HfO2 in Pca21, F on O's site next to Ti on Hf's site
functional: DFT-HSE06
Eb (energy released on pairing) for F_O^• + Ti_Hf^• ⇌ (F_O-Ti_Hf)^••: 0.18 eV
Eb (energy released on pairing) for F_O^• + Ti_Hf^× ⇌ (F_O-Ti_Hf)^•: 0.17 eV
Eb (energy released on pairing) for F_O^• + Ti_Hf′ ⇌ (F_O-Ti_Hf)^×: 0.54 eV
Eb (energy released on pairing) for F_O^• + Ti_Hf′′ ⇌ (F_O-Ti_Hf)′: 0.86 eV

α-quartz SiO2 in P3221, N_O–Cu_i complex
functional: DFT-r2SCAN
remark: the host may rearrange around N_O–Cu_i(-2); the host may rearrange around Cu_i(-1)
Eb (energy released on pairing) for N_O′ + Cu_i′ ⇌ (N_O-Cu_i)′′: 0.45 eV

ordered Hf0.5Zr0.5O2 in Pc, Ga_Hf–Mg_Hf complex, ordered mixed crystal
functional: DFT-HSE06
remark: the host may rearrange around Ga_Hf–Mg_Hf(+2); the host may rearrange around Ga_Hf(+1); the host may rearrange around Mg_Hf(+1); a lower state of Mg_Hf(+1) may be missing
Eb (energy released on pairing) for Ga_Hf^• + Mg_Hf^• ⇌ (Ga_Hf-Mg_Hf)^••: 0.91 eV

monoclinic ZrO2, V_Zr–H_i complex
functional: DFT-r2SCAN
remark: the host may rearrange around v_Zr–H_i(0); the host may rearrange around v_Zr(-1); v_Zr can rearrange into a lower defect
Eb (energy released on pairing) for V_Zr′ + H_i^• ⇌ (V_Zr-H_i)^×: 1.54 eV

theta-Al2O3, Si_Al–Si_Al complex
functional: DFT-HSE06
Eb (energy released on pairing) for Si_Al^• + Si_Al^• ⇌ (Si_Al-Si_Al)^••: -0.41 eV
Eb (energy released on pairing) for Si_Al′ + Si_Al^• ⇌ (Si_Al-Si_Al)^×: 1.41 eV
Eb (energy released on pairing) for Si_Al′ + Si_Al′ ⇌ (Si_Al-Si_Al)′′: 1.26 eV

diamond cubic Si, Zn_Si–Si_i complex
functional: DFT-r2SCAN
remark: Zn_Si–Si_i(+1) has rearranged away from the named sites
Eb (energy released on pairing) for Zn_Si′ + Si_i^•• ⇌ (Zn_Si-Si_i)^•: 3.39 eV

beta-Ga2O3 in C2/m, S_O–Li_i complex
functional: DFT-HSE06
remark: S_O–Li_i(+5) may not be converged; S_O(+4) may not be converged; the host may rearrange around S_O(+4)
Eb (energy released on pairing) for Fermi level at the host's own trapped hole's level: -1.05 eV

β-Si3N4, P_Si–Si_N complex
functional: PBE0
remark: some electrons of P_Si–Si_N(-4) may be the host's own; P_Si–Si_N(-4) may not be converged; P_Si–Si_N can rearrange into a lower defect; the host may rearrange around P_Si–Si_N(-4); some electrons of P_Si(-3) may be the host's own
Eb (energy released on pairing) for P_Si′′′ + Si_N′ ⇌ (P_Si-Si_N)′′′′: 2.66 eV

rutile SnO2 in P42/mnm, F on O's site next to a vacancy of Sn
functional: DFT-HSE06
remark: F_O–v_Sn(+2) can rearrange into a lower defect; the host may rearrange around F_O–v_Sn(+2); a lower state of F_O–v_Sn(+2) may be missing; F_O–v_Sn can rearrange into a lower defect; v_Sn(0) can rearrange into a lower defect; the host may rearrange around v_Sn(0); v_Sn can rearrange into a lower defect
Eb (energy released on pairing) for Fermi energy at the valence band edge: 2.46 eV

wurtzite GaN in P63mc, Fe_Ga–Zn_Ga complex
functional: DFT-HSE06
Eb (energy released on pairing) for Fe_Ga^× + Zn_Ga^× ⇌ (Fe_Ga-Zn_Ga)^×: 0.36 eV
Eb (energy released on pairing) for Fe_Ga^× + Zn_Ga′ ⇌ (Fe_Ga-Zn_Ga)′: 0.04 eV

hafnon (HfSiO4), Al_Si–Al_Si complex
functional: PBE0
remark: the host may rearrange around Al_Si–Al_Si(+2)
Eb (energy released on pairing) for Al_Si^• + Al_Si^• ⇌ (Al_Si-Al_Si)^••: 0.90 eV

zinc-blende AlAs in F-43m, vacancy of As next to interstitial H
functional: DFT-HSE06
Eb (energy released on pairing) for V_As^• + H_i^• ⇌ (V_As-H_i)^••: 1.56 eV
Eb (energy released on pairing) for V_As^• + H_i′ ⇌ (V_As-H_i)^×: 1.87 eV
Eb (energy released on pairing) for V_As^× + H_i′ ⇌ (V_As-H_i)′: 1.43 eV
Eb (energy released on pairing) for V_As′ + H_i′ ⇌ (V_As-H_i)′′: 0.78 eV

C in Fd-3m, Be on C's site next to interstitial H
functional: DFT-HSE06
Eb (energy released on pairing) for Fermi energy at the valence band edge: 2.58 eV
Eb (energy released on pairing) for Fermi energy at mid-gap: 4.09 eV
Eb (energy released on pairing) for Fermi energy at the conduction band edge: 0.06 eV
Eb (energy released on pairing) for neutral pair from neutral constituents: 4.20 eV

InGaZnO4 in P2/m, Hf_In–F_i complex, ordered mixed crystal
functional: DFT-HSE06
remark: Hf_In–F_i can rearrange into a lower defect; F_i can rearrange into a lower defect
Eb (energy released on pairing) for Hf_In^• + F_i′ ⇌ (Hf_In-F_i)^×: 0.34 eV

wurtzite AlN, Mg_Al–Zr_Al complex
functional: DFT-HSE06
Eb (energy released on pairing) for Fermi energy at the valence band edge: 0.18 eV
Eb (energy released on pairing) for Fermi energy at mid-gap: 0.62 eV
Eb (energy released on pairing) for Fermi energy at the conduction band edge: -0.19 eV
Eb (energy released on pairing) for neutral pair from neutral constituents: 4.54 eV